With rev-vdW-DF2//r2SCAN+rVV10, we obtain for 1,3-diisopropylimidazol-2-ylidene adsorbed on amorphous SiO2 with 4.1×10¹⁴ OH/cm² (1.45 nm² surface unit cell) (remark: not checked against measurements; one patch of a glass that a learned potential made; the slab has a lower form) a molecular adsorption energy (negative if bound) of -1.61 eV.